La3B2N4 (Immm), r2SCAN structure, axes a < b < c by PBEsol + Boltzmann transport with a constant mean free path (remark: the same calculation in r2SCAN missed its lab check; a component's sign depends on the scattering that is assumed; so anisotropic that a polycrystal's value can lie far from the mean) → 295 K ordinary Hall coeff. (low field, B along a, − for electrons, + for holes) -17.0 ×10⁻¹⁰ m³/C, ordinary R_H at 295 K (H ∥ b, low-field limit, negative if electron-like) 8.04 ×10⁻¹⁰ m³/C, ordinary weak-field Hall coefficient at 295 K with the field along the c axis (negative for electron-like carriers) 3.91 ×10⁻¹⁰ m³/C, direction-averaged ordinary low-field Hall coefficient R_H at 295 K (negative for electrons) -1.67 ×10⁻¹⁰ m³/C
LaRh3Si2 (Imma), r2SCAN structure, axes c < a < b by PBEsol + Boltzmann transport with a constant mean free path (remark: the same calculation in r2SCAN missed its lab check; so anisotropic that a polycrystal's value can lie far from the mean) → 295 K ordinary Hall coeff. (low field, B along a, − for electrons, + for holes) 7.95 ×10⁻¹⁰ m³/C, ordinary R_H at 295 K (H ∥ b, low-field limit, negative if electron-like) 27.8 ×10⁻¹⁰ m³/C, ordinary weak-field Hall coefficient at 295 K with the field along the c axis (negative for electron-like carriers) 25.1 ×10⁻¹⁰ m³/C, direction-averaged ordinary low-field Hall coefficient R_H at 295 K (negative for electrons) 20.3 ×10⁻¹⁰ m³/C
LaNiSi2 (Cmcm), r2SCAN structure, axes c < a < b by r²SCAN+SOC + Boltzmann transport with a constant mean free path (remark: the same calculation in r2SCAN missed its lab check; so anisotropic that a polycrystal's value can lie far from the mean) → 295 K ordinary Hall coeff. (low field, B along a, − for electrons, + for holes) 3.44 ×10⁻¹⁰ m³/C, ordinary R_H at 295 K (H ∥ b, low-field limit, negative if electron-like) 0.292 ×10⁻¹⁰ m³/C, ordinary weak-field Hall coefficient at 295 K with the field along the c axis (negative for electron-like carriers) 2.00 ×10⁻¹⁰ m³/C, direction-averaged ordinary low-field Hall coefficient R_H at 295 K (negative for electrons) 1.91 ×10⁻¹⁰ m³/C
Ca3Pd2 (R-3), r2SCAN structure by PBEsol + Boltzmann transport with a constant relaxation time (remark: the same calculation in r2SCAN missed its lab check on Hall coefficients for a constant mean free path; a component's sign depends on the scattering that is assumed) → 295 K ordinary Hall coeff. (low field, B along a, − for electrons, + for holes) -3.80 ×10⁻¹⁰ m³/C, ordinary weak-field Hall coefficient at 295 K with the field along the c axis (negative for electron-like carriers) -12.5 ×10⁻¹⁰ m³/C, direction-averaged ordinary low-field Hall coefficient R_H at 295 K (negative for electrons) -6.70 ×10⁻¹⁰ m³/C
BaIr2In9 (P6/mmm), r2SCAN structure by r²SCAN + Boltzmann transport with a constant mean free path (remark: this method missed its lab check) → 295 K ordinary Hall coeff. (low field, B along a, − for electrons, + for holes) 14.4 ×10⁻¹⁰ m³/C, ordinary weak-field Hall coefficient at 295 K with the field along the c axis (negative for electron-like carriers) 5.43 ×10⁻¹⁰ m³/C, direction-averaged ordinary low-field Hall coefficient R_H at 295 K (negative for electrons) 11.4 ×10⁻¹⁰ m³/C
V3GeN (Cmcm), r2SCAN structure, axes a < c < b by HSE06 + Boltzmann transport with a constant mean free path (remark: the same calculation in r2SCAN missed its lab check; a lower, magnetic state may exist; a component's sign depends on the scattering that is assumed) → 295 K ordinary Hall coeff. (low field, B along a, − for electrons, + for holes) 0.092 ×10⁻¹⁰ m³/C, ordinary R_H at 295 K (H ∥ b, low-field limit, negative if electron-like) -0.630 ×10⁻¹⁰ m³/C, ordinary weak-field Hall coefficient at 295 K with the field along the c axis (negative for electron-like carriers) -5.79 ×10⁻¹⁰ m³/C, direction-averaged ordinary low-field Hall coefficient R_H at 295 K (negative for electrons) -2.11 ×10⁻¹⁰ m³/C
L12 Pt3Sn, r2SCAN structure by PBEsol + Boltzmann transport with a constant relaxation time (remark: the same calculation in r2SCAN missed its lab check on Hall coefficients for a constant mean free path; the lattice has imaginary phonons at 295 K in one or more functionals; the mean Hall coefficient's sign depends on the scattering that is assumed) → ordinary Hall coefficient R_0 in the weak-field limit at 295 K (negative for electron-like carriers) -5.61 ×10⁻¹⁰ m³/C
Ni3Sn (Pmmn), r2SCAN structure, axes a < c < b by HSE06 + Boltzmann transport with a constant relaxation time (remark: the same calculation in r2SCAN missed its lab check on Hall coefficients for a constant mean free path; the mean Hall coefficient's sign depends on the scattering that is assumed) → 295 K ordinary Hall coeff. (low field, B along a, − for electrons, + for holes) 0.269 ×10⁻¹⁰ m³/C, ordinary R_H at 295 K (H ∥ b, low-field limit, negative if electron-like) -0.197 ×10⁻¹⁰ m³/C, ordinary weak-field Hall coefficient at 295 K with the field along the c axis (negative for electron-like carriers) 0.288 ×10⁻¹⁰ m³/C, direction-averaged ordinary low-field Hall coefficient R_H at 295 K (negative for electrons) 0.120 ×10⁻¹⁰ m³/C
alpha-zirconium diantimonide, r2SCAN structure, axes c < a < b by r²SCAN + Boltzmann transport with a constant relaxation time (remark: this method missed its lab check on Hall coefficients for a constant mean free path; the mean Hall coefficient's sign depends on the scattering that is assumed; so anisotropic that a polycrystal's value can lie far from the mean) → 295 K ordinary Hall coeff. (low field, B along a, − for electrons, + for holes) -18.4 ×10⁻¹⁰ m³/C, ordinary R_H at 295 K (H ∥ b, low-field limit, negative if electron-like) -10.2 ×10⁻¹⁰ m³/C, ordinary weak-field Hall coefficient at 295 K with the field along the c axis (negative for electron-like carriers) -56.2 ×10⁻¹⁰ m³/C, direction-averaged ordinary low-field Hall coefficient R_H at 295 K (negative for electrons) -28.2 ×10⁻¹⁰ m³/C
SrPd3O4 (Pm-3n), r2SCAN structure by PBEsol + Boltzmann transport with a constant mean free path (remark: the same calculation in r2SCAN missed its lab check; it has a gap, or nearly one, in some functional, so may be no metal) → ordinary Hall coefficient R_0 in the weak-field limit at 295 K (negative for electron-like carriers) -9.79 ×10⁻¹⁰ m³/C
TNSe (Ta2NiSe5) (Cmcm), r2SCAN structure, axes a < b < c by r²SCAN+SOC + Boltzmann transport with a constant mean free path (remark: the same calculation in r2SCAN missed its lab check; without dispersion, so weakly bound layers or chains may lie too far apart; the mean Hall coefficient's sign depends on the scattering that is assumed; so anisotropic that a polycrystal's value can lie far from the mean) → 295 K ordinary Hall coeff. (low field, B along a, − for electrons, + for holes) 15.1 ×10⁻¹⁰ m³/C, ordinary R_H at 295 K (H ∥ b, low-field limit, negative if electron-like) 134 ×10⁻¹⁰ m³/C, ordinary weak-field Hall coefficient at 295 K with the field along the c axis (negative for electron-like carriers) -82.3 ×10⁻¹⁰ m³/C, direction-averaged ordinary low-field Hall coefficient R_H at 295 K (negative for electrons) 22.2 ×10⁻¹⁰ m³/C
Ca2Hg (Pnma), r2SCAN structure, axes b < a < c by r²SCAN + Boltzmann transport with a constant mean free path (remark: this method missed its lab check; so anisotropic that a polycrystal's value can lie far from the mean) → 295 K ordinary Hall coeff. (low field, B along a, − for electrons, + for holes) -7.59 ×10⁻¹⁰ m³/C, ordinary R_H at 295 K (H ∥ b, low-field limit, negative if electron-like) -11.3 ×10⁻¹⁰ m³/C, ordinary weak-field Hall coefficient at 295 K with the field along the c axis (negative for electron-like carriers) -7.10 ×10⁻¹⁰ m³/C, direction-averaged ordinary low-field Hall coefficient R_H at 295 K (negative for electrons) -8.66 ×10⁻¹⁰ m³/C
shandite-type Rh3Pb2S2, r2SCAN structure by r²SCAN + Boltzmann transport with a constant mean free path (remark: this method missed its lab check) → 295 K ordinary Hall coeff. (low field, B along a, − for electrons, + for holes) -6.53 ×10⁻¹⁰ m³/C, ordinary weak-field Hall coefficient at 295 K with the field along the c axis (negative for electron-like carriers) -2.96 ×10⁻¹⁰ m³/C, direction-averaged ordinary low-field Hall coefficient R_H at 295 K (negative for electrons) -5.34 ×10⁻¹⁰ m³/C
TaPd2 (Immm), r2SCAN structure, axes a < b < c by PBEsol + Boltzmann transport with a constant relaxation time (remark: the same calculation in r2SCAN missed its lab check on Hall coefficients for a constant mean free path; the mean Hall coefficient's sign depends on the scattering that is assumed; so anisotropic that a polycrystal's value can lie far from the mean) → 295 K ordinary Hall coeff. (low field, B along a, − for electrons, + for holes) 0.953 ×10⁻¹⁰ m³/C, ordinary R_H at 295 K (H ∥ b, low-field limit, negative if electron-like) -1.13 ×10⁻¹⁰ m³/C, ordinary weak-field Hall coefficient at 295 K with the field along the c axis (negative for electron-like carriers) 0.616 ×10⁻¹⁰ m³/C, direction-averaged ordinary low-field Hall coefficient R_H at 295 K (negative for electrons) 0.146 ×10⁻¹⁰ m³/C
TaNiGe (Pnma), r2SCAN structure, axes b < a < c by PBEsol + Boltzmann transport with a constant mean free path (remark: the same calculation in r2SCAN missed its lab check; a component's sign depends on the scattering that is assumed) → 295 K ordinary Hall coeff. (low field, B along a, − for electrons, + for holes) 3.65 ×10⁻¹⁰ m³/C, ordinary R_H at 295 K (H ∥ b, low-field limit, negative if electron-like) 3.12 ×10⁻¹⁰ m³/C, ordinary weak-field Hall coefficient at 295 K with the field along the c axis (negative for electron-like carriers) 0.356 ×10⁻¹⁰ m³/C, direction-averaged ordinary low-field Hall coefficient R_H at 295 K (negative for electrons) 2.38 ×10⁻¹⁰ m³/C
La2Pd2Pb (P4/mbm), r2SCAN structure by r²SCAN + Boltzmann transport with a constant mean free path (remark: this method missed its lab check; the mean Hall coefficient's sign depends on the scattering that is assumed; the bands' parts of the mean Hall coefficient nearly cancel, so unequal scattering could change even its sign) → 295 K ordinary Hall coeff. (low field, B along a, − for electrons, + for holes) 0.657 ×10⁻¹⁰ m³/C, ordinary weak-field Hall coefficient at 295 K with the field along the c axis (negative for electron-like carriers) -2.46 ×10⁻¹⁰ m³/C, direction-averaged ordinary low-field Hall coefficient R_H at 295 K (negative for electrons) -0.383 ×10⁻¹⁰ m³/C
CrB-type vanadium monoboride, r2SCAN structure, axes c < a < b by HSE06 + Boltzmann transport with a constant relaxation time (remark: the same calculation in r2SCAN missed its lab check on Hall coefficients for a constant mean free path) → 295 K ordinary Hall coeff. (low field, B along a, − for electrons, + for holes) -8.05 ×10⁻¹⁰ m³/C, ordinary R_H at 295 K (H ∥ b, low-field limit, negative if electron-like) -3.79 ×10⁻¹⁰ m³/C, ordinary weak-field Hall coefficient at 295 K with the field along the c axis (negative for electron-like carriers) -12.3 ×10⁻¹⁰ m³/C, direction-averaged ordinary low-field Hall coefficient R_H at 295 K (negative for electrons) -8.06 ×10⁻¹⁰ m³/C
YRh3C (Pm-3m), r2SCAN structure by HSE06 + Boltzmann transport with a constant mean free path (remark: the same calculation in r2SCAN missed its lab check; the mean Hall coefficient's sign depends on the scattering that is assumed) → ordinary Hall coefficient R_0 in the weak-field limit at 295 K (negative for electron-like carriers) -11.0 ×10⁻¹⁰ m³/C
HgTl (Pm-3m), r2SCAN structure by PBEsol + Boltzmann transport with a constant mean free path (remark: the same calculation in r2SCAN missed its lab check) → ordinary Hall coefficient R_0 in the weak-field limit at 295 K (negative for electron-like carriers) -2.73 ×10⁻¹⁰ m³/C
antiperovskite Sc3AlC (Pm-3m), r2SCAN structure by HSE06 + Boltzmann transport with a constant mean free path (remark: the same calculation in r2SCAN missed its lab check; its Fermi surface is small, so slight doping could change this greatly) → ordinary Hall coefficient R_0 in the weak-field limit at 295 K (negative for electron-like carriers) -110 ×10⁻¹⁰ m³/C
Sr2Au6Zn3 (R-3c), r2SCAN structure by PBEsol + Boltzmann transport with a constant relaxation time (remark: the same calculation in r2SCAN missed its lab check on Hall coefficients for a constant mean free path; the mean Hall coefficient's sign depends on the scattering that is assumed) → 295 K ordinary Hall coeff. (low field, B along a, − for electrons, + for holes) -1.12 ×10⁻¹⁰ m³/C, ordinary weak-field Hall coefficient at 295 K with the field along the c axis (negative for electron-like carriers) 2.25 ×10⁻¹⁰ m³/C, direction-averaged ordinary low-field Hall coefficient R_H at 295 K (negative for electrons) 0.003 ×10⁻¹⁰ m³/C
RbCu4Se3 (P4/mmm), r2SCAN structure by HSE06 + Boltzmann transport with a constant relaxation time (remark: the same calculation in r2SCAN missed its lab check on Hall coefficients for a constant mean free path; so anisotropic that a polycrystal's value can lie far from the mean) → 295 K ordinary Hall coeff. (low field, B along a, − for electrons, + for holes) 11.3 ×10⁻¹⁰ m³/C, ordinary weak-field Hall coefficient at 295 K with the field along the c axis (negative for electron-like carriers) 4.66 ×10⁻¹⁰ m³/C, direction-averaged ordinary low-field Hall coefficient R_H at 295 K (negative for electrons) 9.08 ×10⁻¹⁰ m³/C
Zr5Ni4Al (P4/m), r2SCAN structure by r²SCAN+SOC + Boltzmann transport with a constant mean free path (remark: the same calculation in r2SCAN missed its lab check) → 295 K ordinary Hall coeff. (low field, B along a, − for electrons, + for holes) 5.35 ×10⁻¹⁰ m³/C, ordinary weak-field Hall coefficient at 295 K with the field along the c axis (negative for electron-like carriers) 1.60 ×10⁻¹⁰ m³/C, direction-averaged ordinary low-field Hall coefficient R_H at 295 K (negative for electrons) 4.10 ×10⁻¹⁰ m³/C
LaRhSn (P-62m), r2SCAN structure by r²SCAN+SOC + Boltzmann transport with a constant mean free path (remark: the same calculation in r2SCAN missed its lab check) → 295 K ordinary Hall coeff. (low field, B along a, − for electrons, + for holes) -0.291 ×10⁻¹⁰ m³/C, ordinary weak-field Hall coefficient at 295 K with the field along the c axis (negative for electron-like carriers) 5.05 ×10⁻¹⁰ m³/C, direction-averaged ordinary low-field Hall coefficient R_H at 295 K (negative for electrons) 1.49 ×10⁻¹⁰ m³/C
YCuSb2 (P4/nmm), r2SCAN structure by r²SCAN+SOC + Boltzmann transport with a constant relaxation time (remark: the same calculation in r2SCAN missed its lab check on Hall coefficients for a constant mean free path; the mean Hall coefficient's sign depends on the scattering that is assumed; so anisotropic that a polycrystal's value can lie far from the mean) → 295 K ordinary Hall coeff. (low field, B along a, − for electrons, + for holes) -9.34 ×10⁻¹⁰ m³/C, ordinary weak-field Hall coefficient at 295 K with the field along the c axis (negative for electron-like carriers) 0.892 ×10⁻¹⁰ m³/C, direction-averaged ordinary low-field Hall coefficient R_H at 295 K (negative for electrons) -5.93 ×10⁻¹⁰ m³/C
LuPdSn (P-62m), r2SCAN structure by PBEsol + Boltzmann transport with a constant relaxation time (remark: the same calculation in r2SCAN missed its lab check on Hall coefficients for a constant mean free path; so anisotropic that a polycrystal's value can lie far from the mean) → 295 K ordinary Hall coeff. (low field, B along a, − for electrons, + for holes) 1.60 ×10⁻¹⁰ m³/C, ordinary weak-field Hall coefficient at 295 K with the field along the c axis (negative for electron-like carriers) 29.6 ×10⁻¹⁰ m³/C, direction-averaged ordinary low-field Hall coefficient R_H at 295 K (negative for electrons) 10.9 ×10⁻¹⁰ m³/C
L12 ZrRh3 (Pm-3m), r2SCAN structure by LAK + Boltzmann transport with a constant relaxation time (remark: the same calculation in r2SCAN missed its lab check on Hall coefficients for a constant mean free path) → ordinary Hall coefficient R_0 in the weak-field limit at 295 K (negative for electron-like carriers) 1.82 ×10⁻¹⁰ m³/C
naldrettite (Pd2Sb), r2SCAN structure, axes a < c < b by LAK + Boltzmann transport with a constant mean free path (remark: the same calculation in r2SCAN missed its lab check; a component's sign depends on the scattering that is assumed) → 295 K ordinary Hall coeff. (low field, B along a, − for electrons, + for holes) -12.5 ×10⁻¹⁰ m³/C, ordinary R_H at 295 K (H ∥ b, low-field limit, negative if electron-like) 5.93 ×10⁻¹⁰ m³/C, ordinary weak-field Hall coefficient at 295 K with the field along the c axis (negative for electron-like carriers) 1.07 ×10⁻¹⁰ m³/C, direction-averaged ordinary low-field Hall coefficient R_H at 295 K (negative for electrons) -1.82 ×10⁻¹⁰ m³/C
half-Heusler MgCuSb, r2SCAN structure by LAK + Boltzmann transport with a constant mean free path (remark: the same calculation in r2SCAN missed its lab check) → ordinary Hall coefficient R_0 in the weak-field limit at 295 K (negative for electron-like carriers) 3.07 ×10⁻¹⁰ m³/C
Ca4In2N (I41/amd), r2SCAN structure by HSE06 + Boltzmann transport with a constant relaxation time (remark: the same calculation in r2SCAN missed its lab check on Hall coefficients for a constant mean free path; so anisotropic that a polycrystal's value can lie far from the mean) → 295 K ordinary Hall coeff. (low field, B along a, − for electrons, + for holes) 11.2 ×10⁻¹⁰ m³/C, ordinary weak-field Hall coefficient at 295 K with the field along the c axis (negative for electron-like carriers) 3.91 ×10⁻¹⁰ m³/C, direction-averaged ordinary low-field Hall coefficient R_H at 295 K (negative for electrons) 8.75 ×10⁻¹⁰ m³/C
NaLuPd6O8 (Pm-3), r2SCAN structure by r²SCAN+SOC + Boltzmann transport with a constant mean free path (remark: the same calculation in r2SCAN missed its lab check; it has a gap, or nearly one, in some functional, so may be no metal) → ordinary Hall coefficient R_0 in the weak-field limit at 295 K (negative for electron-like carriers) 5.59 ×10⁻¹⁰ m³/C
La2MgCu2 (P4/mbm), r2SCAN structure by PBEsol + Boltzmann transport with a constant mean free path (remark: the same calculation in r2SCAN missed its lab check) → 295 K ordinary Hall coeff. (low field, B along a, − for electrons, + for holes) -1.06 ×10⁻¹⁰ m³/C, ordinary weak-field Hall coefficient at 295 K with the field along the c axis (negative for electron-like carriers) -3.17 ×10⁻¹⁰ m³/C, direction-averaged ordinary low-field Hall coefficient R_H at 295 K (negative for electrons) -1.76 ×10⁻¹⁰ m³/C